When Pb₄SnS₃Se₂ in I4/mmm (under an applied pressure of 4 GPa) is calculated with DFT (PBEsol), the average volume per atom is 24.8 Å³ per atom.